Relaxed structures from a DFT study of a neutral Sn atom on Ga's site in clean GaN(11-20)

They can include metastable forms and reference structures, such as a clean host or a free molecule. Learned potentials proposed many of the starting structures, and made any amorphous part.

A slab (Ga63H16N64Sn, net moment 1 μB), relaxed in r2SCAN+rVV10 with the first 32 atoms held:
144
Lattice="11.0051 0 0 0 10.3482 0 0 0 25" pbc="T T F"
H 1.093 2.071 6
H 6.595 2.071 6
H 4.41 4.658 6
H 9.912 4.658 6
H 1.093 7.245 6
H 6.595 7.245 6
H 4.41 9.832 6
H 9.912 9.832 6
H 4.145 2.281 6.458
H 9.648 2.281 6.458
H 1.357 4.868 6.458
H 6.86 4.868 6.458
H 4.145 7.455 6.458
H 9.648 7.455 6.458
H 1.357 10.042 6.458
H 6.86 10.042 6.458
Ga 3.668 0 7.284
Ga 9.171 0 7.284
N 3.668 1.949 7.284
N 9.171 1.949 7.284
Ga 1.834 2.587 7.284
Ga 7.337 2.587 7.284
N 1.834 4.536 7.284
N 7.337 4.536 7.284
Ga 3.668 5.174 7.284
Ga 9.171 5.174 7.284
N 3.668 7.123 7.284
N 9.171 7.123 7.284
Ga 1.834 7.761 7.284
Ga 7.337 7.761 7.284
N 1.834 9.71 7.284
N 7.337 9.71 7.284
Ga 0.893 0.029 8.865
Ga 6.396 0.03 8.865
N 0.936 1.974 8.891
N 6.439 1.975 8.892
Ga 4.609 2.617 8.864
Ga 10.111 2.617 8.865
N 4.566 4.562 8.892
N 10.068 4.561 8.892
Ga 0.894 5.204 8.865
Ga 6.397 5.203 8.868
N 0.936 7.148 8.891
N 6.44 7.148 8.892
Ga 4.609 7.79 8.865
Ga 10.111 7.79 8.865
N 4.566 9.735 8.891
N 10.068 9.735 8.891
N 3.677 1.977 10.45
Ga 3.66 0.027 10.471
Ga 9.162 0.027 10.472
N 9.18 1.976 10.45
Ga 1.843 2.615 10.471
Ga 7.345 2.615 10.472
N 1.826 4.564 10.451
N 7.327 4.565 10.456
Ga 3.661 5.201 10.475
Ga 9.162 5.201 10.473
N 3.678 7.151 10.452
N 9.18 7.151 10.451
Ga 1.843 7.788 10.472
Ga 7.345 7.788 10.474
N 1.825 9.738 10.45
N 7.327 9.738 10.451
Ga 0.912 0.026 12.044
Ga 6.416 0.027 12.046
Ga 4.59 2.614 12.044
Ga 10.091 2.613 12.045
Ga 0.914 5.2 12.047
Ga 4.59 7.787 12.046
Ga 10.092 7.787 12.047
N 0.921 1.975 12.054
N 6.424 1.976 12.056
N 4.583 4.563 12.06
N 10.084 4.562 12.056
Ga 6.418 5.2 12.057
N 0.921 7.149 12.056
N 6.424 7.149 12.059
N 4.581 9.736 12.054
N 10.083 9.736 12.055
Ga 3.667 0.025 13.644
Ga 9.168 0.023 13.646
N 3.67 1.975 13.632
N 9.17 1.974 13.634
Ga 1.835 2.611 13.645
Ga 7.336 2.617 13.648
N 1.839 4.561 13.634
Ga 9.168 5.197 13.648
N 3.67 7.147 13.637
N 9.172 7.147 13.637
Ga 1.835 7.785 13.646
N 1.832 9.735 13.634
N 7.334 9.733 13.635
N 7.331 4.567 13.655
Ga 3.674 5.197 13.654
Ga 7.336 7.782 13.652
Ga 0.909 0.026 15.21
Ga 6.413 0.025 15.212
N 0.926 1.977 15.231
N 6.427 1.975 15.231
Ga 4.591 2.617 15.209
Ga 10.094 2.61 15.21
N 4.579 4.566 15.248
N 10.092 4.562 15.226
Ga 0.924 5.201 15.213
N 0.926 7.152 15.234
N 6.428 7.154 15.243
Ga 4.591 7.788 15.213
Ga 10.093 7.787 15.214
N 4.574 9.738 15.232
N 10.076 9.738 15.234
Ga 6.413 5.205 15.26
N 3.656 1.963 16.81
N 9.172 1.961 16.827
N 7.355 4.548 16.836
N 1.85 4.559 16.829
Ga 9.172 5.187 16.849
N 3.666 7.141 16.828
N 9.168 7.136 16.83
N 1.831 9.725 16.823
N 7.336 9.729 16.826
Ga 3.645 0.021 16.858
Ga 9.155 0.017 16.869
Ga 1.845 2.614 16.864
Ga 7.353 2.603 16.856
Ga 3.684 5.2 16.888
Ga 1.846 7.779 16.867
Ga 7.347 7.777 16.871
Ga 0.737 0.144 18.202
Ga 6.238 0.14 18.204
Ga 4.728 2.708 18.203
Ga 10.268 2.73 18.203
Ga 0.748 5.317 18.205
Ga 4.744 7.92 18.197
Ga 10.269 7.903 18.205
N 0.931 1.954 18.414
N 6.416 1.959 18.404
N 10.081 4.542 18.412
N 0.932 7.128 18.419
N 6.421 7.198 18.434
N 4.558 9.732 18.414
N 10.075 9.713 18.417
N 4.531 4.516 18.452
Sn 6.48 5.177 18.721

A slab (Ga63H16N64Sn, net moment 1 μB), relaxed in r2SCAN+rVV10 with the first 32 atoms held:
144
Lattice="11.0051 0 0 0 10.3482 0 0 0 25" pbc="T T F"
H 1.093 2.071 6
H 6.595 2.071 6
H 4.41 4.658 6
H 9.912 4.658 6
H 1.093 7.245 6
H 6.595 7.245 6
H 4.41 9.832 6
H 9.912 9.832 6
H 4.145 2.281 6.458
H 9.648 2.281 6.458
H 1.357 4.868 6.458
H 6.86 4.868 6.458
H 4.145 7.455 6.458
H 9.648 7.455 6.458
H 1.357 10.042 6.458
H 6.86 10.042 6.458
Ga 3.668 0 7.284
Ga 9.171 0 7.284
N 3.668 1.949 7.284
N 9.171 1.949 7.284
Ga 1.834 2.587 7.284
Ga 7.337 2.587 7.284
N 1.834 4.536 7.284
N 7.337 4.536 7.284
Ga 3.668 5.174 7.284
Ga 9.171 5.174 7.284
N 3.668 7.123 7.284
N 9.171 7.123 7.284
Ga 1.834 7.761 7.284
Ga 7.337 7.761 7.284
N 1.834 9.71 7.284
N 7.337 9.71 7.284
Ga 0.894 0.029 8.866
Ga 6.396 0.029 8.865
N 0.936 1.974 8.891
N 6.439 1.974 8.891
Ga 4.608 2.616 8.865
Ga 10.112 2.616 8.865
N 4.566 4.561 8.89
N 10.068 4.561 8.892
Ga 0.894 5.203 8.865
Ga 6.396 5.204 8.865
N 0.936 7.148 8.891
N 6.439 7.149 8.892
Ga 4.609 7.791 8.865
Ga 10.112 7.791 8.865
N 4.566 9.736 8.892
N 10.068 9.736 8.893
Ga 3.659 0.027 10.474
Ga 9.162 0.027 10.474
N 3.678 1.976 10.451
N 9.18 1.977 10.452
Ga 1.843 2.613 10.473
Ga 7.345 2.615 10.469
N 1.825 4.563 10.451
N 7.329 4.564 10.452
Ga 3.66 5.201 10.471
Ga 9.163 5.202 10.473
N 3.678 7.151 10.45
N 9.18 7.151 10.452
Ga 1.843 7.788 10.472
Ga 7.346 7.789 10.473
N 1.824 9.737 10.452
N 7.327 9.738 10.453
Ga 0.913 0.025 12.049
Ga 6.414 0.026 12.048
Ga 4.587 2.613 12.05
Ga 10.093 2.613 12.046
Ga 0.914 5.2 12.047
Ga 6.415 5.202 12.045
Ga 4.589 7.788 12.047
Ga 10.093 7.788 12.048
N 0.919 1.974 12.055
N 6.424 1.976 12.054
N 4.583 4.562 12.052
N 10.083 4.562 12.058
N 0.921 7.148 12.056
N 6.425 7.15 12.058
N 4.581 9.736 12.058
N 10.081 9.738 12.06
N 3.67 1.973 13.634
N 9.171 1.978 13.644
Ga 1.839 2.606 13.646
Ga 7.338 2.618 13.632
N 1.834 4.557 13.635
N 7.337 4.565 13.643
Ga 3.669 5.195 13.645
N 3.67 7.145 13.633
N 9.174 7.149 13.639
Ga 1.836 7.782 13.648
Ga 7.34 7.788 13.647
N 1.83 9.732 13.637
N 7.335 9.738 13.64
Ga 3.666 0.025 13.652
Ga 9.17 0.026 13.654
Ga 9.174 5.201 13.65
Ga 0.916 0.024 15.221
N 0.935 1.974 15.237
N 6.399 1.957 15.202
Ga 4.55 2.613 15.249
Ga 10.12 2.619 15.207
N 4.584 4.562 15.225
N 10.083 4.568 15.24
Ga 0.926 5.196 15.22
Ga 6.4 5.231 15.203
N 0.928 7.146 15.236
N 6.432 7.172 15.242
Ga 4.58 7.784 15.218
Ga 10.101 7.789 15.215
N 4.566 9.731 15.24
N 10.077 9.738 15.241
Ga 6.399 10.341 15.221
N 9.239 1.945 16.848
N 3.69 1.966 16.847
N 1.845 4.538 16.829
N 7.348 4.647 16.843
N 3.664 7.111 16.816
N 9.177 7.162 16.838
N 1.833 9.716 16.829
Ga 3.648 0.037 16.883
Ga 1.882 2.588 16.878
Ga 3.678 5.155 16.883
Ga 9.194 5.227 16.876
Ga 1.858 7.773 16.869
Ga 7.35 7.796 16.887
N 7.325 9.758 16.859
Ga 9.173 10.333 16.89
Sn 7.285 2.597 16.985
Ga 0.758 0.131 18.222
Ga 10.33 2.738 18.238
Ga 0.771 5.311 18.215
Ga 4.739 7.875 18.203
Ga 10.286 7.9 18.227
Ga 6.196 0.093 18.296
Ga 6.207 5.36 18.253
N 0.964 1.938 18.433
N 4.603 4.513 18.4
N 10.093 4.543 18.42
N 0.946 7.121 18.423
N 6.439 7.165 18.443
N 4.529 9.672 18.426
N 10.09 9.708 18.441
N 6.336 1.901 18.613
Ga 4.505 2.631 18.623

A slab (Ga63H16N64Sn, net moment 1 μB), relaxed in r2SCAN+rVV10 with the first 32 atoms held:
144
Lattice="11.0051 0 0 0 10.3482 0 0 0 25" pbc="T T F"
H 1.093 2.071 6
H 6.595 2.071 6
H 4.41 4.658 6
H 9.912 4.658 6
H 1.093 7.245 6
H 6.595 7.245 6
H 4.41 9.832 6
H 9.912 9.832 6
H 4.145 2.281 6.458
H 9.648 2.281 6.458
H 1.357 4.868 6.458
H 6.86 4.868 6.458
H 4.145 7.455 6.458
H 9.648 7.455 6.458
H 1.357 10.042 6.458
H 6.86 10.042 6.458
Ga 3.668 0 7.284
Ga 9.171 0 7.284
N 3.668 1.949 7.284
N 9.171 1.949 7.284
Ga 1.834 2.587 7.284
Ga 7.337 2.587 7.284
N 1.834 4.536 7.284
N 7.337 4.536 7.284
Ga 3.668 5.174 7.284
Ga 9.171 5.174 7.284
N 3.668 7.123 7.284
N 9.171 7.123 7.284
Ga 1.834 7.761 7.284
Ga 7.337 7.761 7.284
N 1.834 9.71 7.284
N 7.337 9.71 7.284
Ga 0.893 0.029 8.865
Ga 6.396 0.029 8.866
N 0.936 1.974 8.891
N 6.439 1.974 8.892
Ga 4.609 2.617 8.864
Ga 10.111 2.616 8.866
N 4.567 4.561 8.891
N 10.068 4.561 8.892
Ga 0.893 5.204 8.865
Ga 6.397 5.204 8.866
N 0.936 7.149 8.891
N 6.439 7.149 8.892
Ga 4.609 7.791 8.865
Ga 10.111 7.791 8.866
N 4.566 9.736 8.892
N 10.068 9.736 8.892
N 1.825 4.564 10.45
Ga 3.659 0.027 10.473
Ga 9.163 0.028 10.475
N 3.678 1.977 10.45
N 9.18 1.977 10.452
Ga 1.842 2.614 10.471
Ga 7.347 2.614 10.47
N 7.328 4.564 10.453
Ga 3.659 5.202 10.471
Ga 9.164 5.202 10.473
N 3.678 7.151 10.451
N 9.18 7.151 10.452
Ga 1.842 7.789 10.472
Ga 7.346 7.788 10.473
N 1.824 9.738 10.451
N 7.327 9.738 10.454
Ga 0.911 0.025 12.048
Ga 6.415 0.026 12.049
Ga 4.589 2.614 12.044
Ga 0.913 5.2 12.046
Ga 6.416 5.201 12.047
Ga 4.589 7.788 12.045
Ga 10.092 7.788 12.049
N 0.92 1.974 12.053
N 6.424 1.976 12.056
Ga 10.092 2.613 12.05
N 4.583 4.563 12.055
N 10.083 4.562 12.057
N 0.921 7.149 12.054
N 6.425 7.15 12.059
N 4.581 9.737 12.058
N 10.081 9.737 12.06
Ga 3.662 0.022 13.648
N 3.668 1.973 13.63
N 9.176 1.98 13.646
Ga 1.832 2.61 13.646
Ga 7.347 2.614 13.634
N 1.834 4.56 13.633
N 7.334 4.563 13.646
Ga 3.666 5.199 13.644
N 3.671 7.148 13.634
N 9.172 7.146 13.637
Ga 1.832 7.784 13.648
Ga 7.343 7.787 13.648
N 1.83 9.733 13.636
N 7.334 9.737 13.642
Ga 9.173 0.03 13.657
Ga 9.176 5.197 13.653
Ga 0.909 0.023 15.222
N 0.938 1.971 15.228
N 6.4 1.962 15.215
Ga 4.555 2.618 15.216
Ga 10.123 2.616 15.238
N 4.585 4.566 15.233
N 10.077 4.566 15.238
Ga 0.915 5.198 15.217
Ga 6.409 5.228 15.207
N 0.926 7.148 15.232
N 6.433 7.17 15.246
Ga 4.585 7.789 15.213
Ga 10.095 7.783 15.219
N 4.566 9.738 15.243
N 10.076 9.729 15.235
Ga 6.404 10.345 15.22
N 3.645 1.966 16.823
N 1.844 4.545 16.814
N 3.662 7.131 16.814
N 9.176 7.151 16.84
N 1.819 9.727 16.831
Ga 3.625 0.022 16.872
N 9.286 1.928 16.85
Ga 1.795 2.604 16.894
N 7.343 4.638 16.86
Ga 3.646 5.189 16.858
Ga 9.217 5.206 16.903
Ga 1.843 7.783 16.87
Ga 7.359 7.788 16.89
N 7.331 9.752 16.862
Ga 9.194 10.335 16.896
Sn 7.383 2.581 16.971
Ga 0.746 0.169 18.248
Ga 0.755 5.297 18.209
Ga 4.718 7.894 18.208
Ga 10.306 7.878 18.229
Ga 6.196 0.071 18.266
Ga 4.65 2.716 18.256
Ga 6.215 5.36 18.255
N 4.57 4.538 18.414
N 10.104 4.543 18.427
N 0.972 7.11 18.426
N 6.41 7.166 18.438
N 4.513 9.697 18.436
N 10.103 9.682 18.432
N 0.961 1.967 18.46
N 6.307 1.896 18.558
Ga 10.181 2.659 18.627

A slab (Ga63H16N64Sn, net moment 1 μB), relaxed in r2SCAN+rVV10 with the first 32 atoms held:
144
Lattice="11.0051 0 0 0 10.3482 0 0 0 25" pbc="T T F"
H 1.093 2.071 6
H 6.595 2.071 6
H 4.41 4.658 6
H 9.912 4.658 6
H 1.093 7.245 6
H 6.595 7.245 6
H 4.41 9.832 6
H 9.912 9.832 6
H 4.145 2.281 6.458
H 9.648 2.281 6.458
H 1.357 4.868 6.458
H 6.86 4.868 6.458
H 4.145 7.455 6.458
H 9.648 7.455 6.458
H 1.357 10.042 6.458
H 6.86 10.042 6.458
Ga 3.668 0 7.284
Ga 9.171 0 7.284
N 3.668 1.949 7.284
N 9.171 1.949 7.284
Ga 1.834 2.587 7.284
Ga 7.337 2.587 7.284
N 1.834 4.536 7.284
N 7.337 4.536 7.284
Ga 3.668 5.174 7.284
Ga 9.171 5.174 7.284
N 3.668 7.123 7.284
N 9.171 7.123 7.284
Ga 1.834 7.761 7.284
Ga 7.337 7.761 7.284
N 1.834 9.71 7.284
N 7.337 9.71 7.284
Ga 0.894 0.029 8.866
Ga 6.396 0.029 8.865
N 0.937 1.974 8.892
N 6.439 1.974 8.891
Ga 4.608 2.616 8.866
Ga 10.112 2.616 8.867
N 4.566 4.561 8.891
N 10.069 4.561 8.891
Ga 0.894 5.203 8.865
Ga 6.395 5.205 8.859
N 0.937 7.148 8.892
N 6.438 7.149 8.891
Ga 4.608 7.792 8.866
Ga 10.112 7.791 8.866
N 4.565 9.736 8.892
N 10.067 9.736 8.893
N 1.827 4.563 10.45
N 7.328 4.563 10.441
Ga 3.659 0.028 10.474
Ga 9.162 0.027 10.476
N 3.679 1.978 10.454
N 9.18 1.977 10.455
Ga 1.843 2.613 10.475
Ga 7.346 2.613 10.472
Ga 3.659 5.201 10.47
Ga 9.163 5.202 10.471
N 3.678 7.15 10.452
N 9.18 7.151 10.453
Ga 1.842 7.789 10.474
Ga 7.346 7.791 10.47
N 1.824 9.738 10.452
N 7.326 9.738 10.452
Ga 6.411 0.027 12.047
Ga 0.913 5.2 12.044
Ga 6.412 5.206 12.021
Ga 4.586 7.789 12.05
Ga 0.913 0.024 12.051
N 0.922 1.973 12.058
N 6.422 1.974 12.055
Ga 4.587 2.613 12.054
Ga 10.095 2.609 12.053
N 4.58 4.566 12.06
N 10.088 4.559 12.05
N 0.921 7.148 12.056
N 6.424 7.153 12.059
Ga 10.093 7.788 12.05
N 4.579 9.736 12.058
N 10.082 9.735 12.06
N 3.664 1.972 13.637
N 9.184 1.971 13.648
Ga 7.347 2.573 13.649
N 7.37 4.536 13.583
N 1.816 4.558 13.637
Ga 3.636 5.202 13.637
N 9.17 7.147 13.642
N 3.668 7.15 13.639
Ga 7.349 7.815 13.635
N 1.828 9.733 13.641
N 7.335 9.755 13.641
Ga 3.661 0.024 13.651
Ga 9.18 0.022 13.661
Ga 1.826 2.607 13.659
Ga 9.208 5.198 13.65
Ga 1.824 7.784 13.656
Ga 0.908 0.025 15.228
Ga 6.418 0.031 15.241
N 0.928 1.976 15.248
Ga 4.568 2.564 15.241
Ga 10.094 2.612 15.243
N 4.488 4.529 15.242
Ga 0.914 5.195 15.238
N 0.919 7.146 15.239
N 6.429 7.237 15.243
Ga 4.558 7.821 15.228
Ga 10.087 7.782 15.236
N 10.075 9.732 15.248
N 4.571 9.76 15.242
N 6.436 2 15.258
N 10.075 4.564 15.256
Sn 6.429 5.179 15.318
N 1.838 4.547 16.841
N 3.655 7.134 16.817
N 9.171 7.13 16.849
N 1.828 9.72 16.83
N 7.339 9.732 16.847
Ga 3.643 0.018 16.9
Ga 9.16 0.01 16.897
N 3.67 1.958 16.854
N 9.189 1.953 16.86
Ga 1.857 2.603 16.894
Ga 3.655 5.197 16.947
Ga 9.189 5.183 16.941
Ga 1.843 7.777 16.876
Ga 7.368 2.572 16.951
N 7.389 4.515 16.983
Ga 7.356 7.79 16.951
Ga 0.744 0.128 18.226
Ga 6.209 0.103 18.239
Ga 10.288 2.717 18.246
Ga 0.773 5.309 18.242
Ga 4.76 7.87 18.213
Ga 10.274 7.891 18.235
Ga 4.771 2.749 18.252
N 0.947 1.934 18.439
N 6.41 1.904 18.445
N 4.605 4.551 18.428
N 0.942 7.124 18.43
N 6.409 7.11 18.418
N 4.539 9.681 18.433
N 10.082 9.7 18.437
N 10.122 4.526 18.463
Ga 6.399 5.232 18.684

A slab (Ga63H16N64Sn, net moment 1 μB), relaxed in r2SCAN+rVV10 with the first 32 atoms held:
144
Lattice="11.0051 0 0 0 10.3482 0 0 0 25" pbc="T T F"
H 1.093 2.071 6
H 6.595 2.071 6
H 4.41 4.658 6
H 9.912 4.658 6
H 1.093 7.245 6
H 6.595 7.245 6
H 4.41 9.832 6
H 9.912 9.832 6
H 4.145 2.281 6.458
H 9.648 2.281 6.458
H 1.357 4.868 6.458
H 6.86 4.868 6.458
H 4.145 7.455 6.458
H 9.648 7.455 6.458
H 1.357 10.042 6.458
H 6.86 10.042 6.458
Ga 3.668 0 7.284
Ga 9.171 0 7.284
N 3.668 1.949 7.284
N 9.171 1.949 7.284
Ga 1.834 2.587 7.284
Ga 7.337 2.587 7.284
N 1.834 4.536 7.284
N 7.337 4.536 7.284
Ga 3.668 5.174 7.284
Ga 9.171 5.174 7.284
N 3.668 7.123 7.284
N 9.171 7.123 7.284
Ga 1.834 7.761 7.284
Ga 7.337 7.761 7.284
N 1.834 9.71 7.284
N 7.337 9.71 7.284
Ga 0.894 0.027 8.868
Ga 6.395 0.026 8.864
N 0.935 1.973 8.891
N 6.437 1.972 8.882
Ga 4.606 2.618 8.863
Ga 10.114 2.617 8.863
N 4.566 4.562 8.894
N 10.067 4.561 8.894
Ga 0.894 5.205 8.868
Ga 6.395 5.207 8.863
N 0.937 7.149 8.893
N 6.44 7.149 8.893
Ga 4.607 7.79 8.869
Ga 10.112 7.79 8.867
N 4.565 9.735 8.894
N 10.067 9.736 8.893
N 3.672 1.973 10.444
Ga 7.352 2.621 10.439
N 7.332 9.736 10.448
Ga 3.656 0.023 10.476
Ga 9.167 0.026 10.479
N 9.183 1.98 10.459
Ga 1.842 2.614 10.47
N 1.823 4.563 10.455
N 7.326 4.568 10.458
Ga 3.656 5.203 10.476
Ga 9.167 5.204 10.48
N 9.183 7.15 10.456
N 3.678 7.15 10.455
Ga 1.841 7.786 10.479
Ga 7.351 7.788 10.472
N 1.823 9.735 10.454
N 6.382 1.943 11.991
Ga 4.544 2.618 12.045
Ga 10.135 2.618 12.035
Ga 6.399 5.238 12.034
Ga 6.404 10.325 12.043
Ga 0.924 0.02 12.061
N 0.945 1.971 12.062
N 4.581 4.564 12.065
N 10.085 4.564 12.068
Ga 0.925 5.2 12.062
N 0.927 7.147 12.066
N 6.423 7.174 12.063
Ga 4.575 7.785 12.063
Ga 10.1 7.785 12.053
N 4.568 9.733 12.066
N 10.091 9.732 12.057
Ga 3.666 0.019 13.675
N 9.276 1.937 13.654
N 3.679 1.973 13.657
Ga 1.836 2.607 13.676
Sn 7.337 2.599 13.689
N 1.834 4.556 13.652
N 7.335 4.658 13.654
Ga 3.668 5.196 13.674
Ga 9.211 5.234 13.673
N 3.67 7.143 13.652
N 9.181 7.171 13.652
Ga 1.833 7.781 13.672
Ga 7.337 7.787 13.675
N 1.831 9.732 13.653
N 7.334 9.759 13.657
Ga 9.203 10.319 13.674
Ga 0.923 0.016 15.254
N 0.95 1.969 15.269
Ga 4.54 2.614 15.281
Ga 10.137 2.614 15.284
N 4.577 4.561 15.26
N 10.081 4.561 15.256
Ga 0.924 5.196 15.251
Ga 6.398 5.235 15.285
N 0.932 7.144 15.258
N 6.427 7.173 15.266
Ga 4.575 7.78 15.251
Ga 10.102 7.781 15.259
N 4.561 9.729 15.262
N 10.087 9.73 15.27
Ga 6.4 10.316 15.281
N 6.378 1.935 15.361
Ga 3.651 0.007 16.921
Ga 9.16 0.011 16.915
N 3.66 1.954 16.884
N 9.17 1.96 16.861
Ga 1.846 2.598 16.931
N 1.836 4.542 16.86
N 7.336 4.546 16.861
Ga 3.653 5.186 16.921
Ga 9.16 5.186 16.912
N 3.667 7.128 16.859
N 9.172 7.129 16.857
Ga 1.848 7.77 16.911
Ga 7.356 7.772 16.926
N 1.834 9.715 16.862
N 7.341 9.717 16.877
Ga 7.358 2.606 16.987
Ga 0.747 0.121 18.267
Ga 6.251 0.12 18.289
Ga 4.747 2.707 18.293
Ga 10.254 2.708 18.29
Ga 0.747 5.3 18.263
Ga 6.255 5.298 18.289
Ga 4.753 7.883 18.264
Ga 10.259 7.885 18.264
N 0.926 1.936 18.467
N 6.427 1.937 18.503
N 4.575 4.526 18.459
N 10.076 4.527 18.453
N 0.93 7.115 18.454
N 6.431 7.115 18.461
N 4.573 9.698 18.458
N 10.075 9.701 18.457

A slab (Ga63H16N64Sn, net moment 1 μB), relaxed in r2SCAN+rVV10 with the first 32 atoms held:
144
Lattice="11.0051 0 0 0 10.3482 0 0 0 25" pbc="T T F"
H 1.093 2.071 6
H 6.595 2.071 6
H 4.41 4.658 6
H 9.912 4.658 6
H 1.093 7.245 6
H 6.595 7.245 6
H 4.41 9.832 6
H 9.912 9.832 6
H 4.145 2.281 6.458
H 9.648 2.281 6.458
H 1.357 4.868 6.458
H 6.86 4.868 6.458
H 4.145 7.455 6.458
H 9.648 7.455 6.458
H 1.357 10.042 6.458
H 6.86 10.042 6.458
Ga 3.668 0 7.284
Ga 9.171 0 7.284
N 3.668 1.949 7.284
N 9.171 1.949 7.284
Ga 1.834 2.587 7.284
Ga 7.337 2.587 7.284
N 1.834 4.536 7.284
N 7.337 4.536 7.284
Ga 3.668 5.174 7.284
Ga 9.171 5.174 7.284
N 3.668 7.123 7.284
N 9.171 7.123 7.284
Ga 1.834 7.761 7.284
Ga 7.337 7.761 7.284
N 1.834 9.71 7.284
N 7.337 9.71 7.284
Ga 6.387 5.212 8.834
Ga 0.895 0.027 8.871
Ga 6.391 0.029 8.864
N 0.939 1.972 8.892
N 6.434 1.972 8.888
Ga 4.602 2.614 8.872
Ga 10.115 2.611 8.868
N 4.562 4.564 8.901
N 10.074 4.558 8.884
Ga 0.893 5.204 8.863
N 0.938 7.148 8.893
N 6.439 7.153 8.9
Ga 4.601 7.794 8.873
Ga 10.114 7.793 8.868
N 4.562 9.735 8.895
N 10.067 9.736 8.893
N 7.371 4.53 10.382
Ga 3.65 0.025 10.478
Ga 9.177 0.025 10.487
N 3.669 1.972 10.451
N 9.194 1.973 10.46
Ga 1.83 2.608 10.486
Ga 7.357 2.564 10.468
N 1.8 4.56 10.456
Ga 3.614 5.206 10.462
Ga 9.207 5.206 10.47
N 3.675 7.153 10.463
N 9.18 7.153 10.459
Ga 1.829 7.789 10.487
Ga 7.361 7.828 10.461
N 1.817 9.736 10.46
N 7.328 9.763 10.457
Ga 0.914 0.022 12.072
Ga 6.415 0.028 12.074
N 0.922 1.973 12.072
N 6.424 1.999 12.076
Ga 4.555 2.559 12.073
Ga 10.092 2.607 12.074
N 4.475 4.525 12.074
N 10.073 4.561 12.076
Ga 0.911 5.196 12.075
Sn 6.416 5.187 12.084
N 0.919 7.144 12.072
N 6.423 7.248 12.074
Ga 4.548 7.824 12.073
Ga 10.091 7.785 12.073
N 10.082 9.731 12.072
N 4.571 9.76 12.071
Ga 3.658 0.017 13.692
Ga 9.184 0.016 13.683
N 3.661 1.965 13.671
N 9.186 1.964 13.662
Ga 1.823 2.6 13.686
Ga 7.35 2.554 13.712
N 1.809 4.552 13.668
Ga 3.624 5.198 13.717
Ga 9.217 5.198 13.71
N 3.667 7.144 13.657
N 9.171 7.144 13.661
Ga 1.822 7.78 13.683
Ga 7.353 7.819 13.718
N 1.826 9.728 13.658
N 7.335 9.755 13.666
N 7.383 4.519 13.758
Ga 0.911 0.015 15.258
Ga 6.408 0.016 15.272
N 0.926 1.965 15.268
N 6.423 1.964 15.283
Ga 4.586 2.603 15.262
Ga 10.095 2.6 15.267
N 4.576 4.558 15.267
N 10.086 4.552 15.288
Ga 0.913 5.191 15.275
Ga 6.41 5.197 15.323
N 0.926 7.141 15.266
N 6.429 7.144 15.268
Ga 4.585 7.78 15.259
Ga 10.094 7.78 15.266
N 4.572 9.727 15.265
N 10.077 9.728 15.267
Ga 3.652 0.008 16.917
Ga 9.155 0.007 16.918
N 3.667 1.954 16.864
N 9.168 1.953 16.868
Ga 1.848 2.593 16.918
Ga 7.35 2.592 16.935
N 1.839 4.539 16.87
N 7.338 4.539 16.9
Ga 3.654 5.182 16.931
Ga 9.158 5.182 16.936
N 3.667 7.125 16.861
N 9.168 7.126 16.867
Ga 1.848 7.769 16.915
Ga 7.351 7.77 16.932
N 1.834 9.713 16.86
N 7.336 9.713 16.869
Ga 0.747 0.121 18.263
Ga 6.246 0.119 18.275
Ga 4.752 2.705 18.274
Ga 10.261 2.708 18.272
Ga 0.751 5.295 18.276
Ga 6.252 5.293 18.312
Ga 4.749 7.884 18.269
Ga 10.26 7.883 18.27
N 0.931 1.935 18.459
N 6.427 1.933 18.471
N 4.571 4.521 18.47
N 10.081 4.523 18.472
N 0.931 7.111 18.458
N 6.425 7.114 18.468
N 4.567 9.699 18.459
N 10.076 9.698 18.458
